Simulation summary

According to DFT-PBEsol, a substitutional Zn impurity at the Al site (6-fold site) in Ca₂Al₂O₅ (Ima2, orthorhombic) (1 out of 8) has a ΔE_sub of 5.82 eV.
According to hybrid DFT (HSE06), Au substituting for Pt (9-fold site) in HfPtAl (P-62c) (1 in 12) has a ΔE_sub of 1.67 eV.
At the rev-vdW-DF2 level, a substitutional Lu impurity at the Sn site in kesterite Cu₂ZnSnS₄ (1 out of 4) (remark: doubtful: it includes the strain energy of another functional's geometry) shows a ΔE_sub of -2.84 eV.
According to PET-OMAD-S (machine-learned potential), a substitutional Y impurity at the In site in chalcopyrite CuInSe₂ (1 out of 8) has a ΔE_sub of -2.31 eV.
At the hybrid DFT (HSE06) level, a substitutional Pt impurity at the Co site in La₃Co₂Sn₇ (P2/m, monoclinic) (1 out of 4) shows a ΔE_sub of -2.06 eV.
At the hybrid DFT (HSE06) level, a substitutional Ag impurity at the Cu site in YScCu₂O₄ (P3̄m1, trigonal) (1 out of 8) (remark: doubtful: it includes the strain energy of another functional's geometry) shows a ΔE_sub of 0.78 eV.
At the DFT (r2SCAN) level, a substitutional Ru impurity at the Ti site in rock salt TiC (Fm3̄m, cubic) (1 out of 16) shows a ΔE_sub of 3.62 eV.
At the r2SCAN+rVV10 level, a substitutional Cl impurity at the Te site in Pb₂SnSe₂Te (P3̄m1, trigonal) (1 out of 4) shows a ΔE_sub of -0.62 eV.
According to DFT (r2SCAN), Nb substituting for Se in β-InSe (P63/mmc) (1 in 16) (remark: doubtful: it includes the strain energy of another functional's geometry) has a ΔE_sub of 4.79 eV.
At the HSE06+D3(BJ) level, a substitutional Se impurity at the S site in Zr₂PS₂ (R3̄m, rhombohedral) (1 out of 14) shows a ΔE_sub of 0.41 eV.
At the DFT-PBEsol level, Ga substituting for In (next to 1 In and 11 Pd) in Pd13In3 (Amm2) (1 in 6) shows a ΔE_sub of -0.14 eV.
At the vdW-DF-cx level, a substitutional Ge impurity at the Pt site in L10 NiPt (1 out of 16) (remark: doubtful: it includes the strain energy of another functional's geometry) shows a ΔE_sub of -0.71 eV.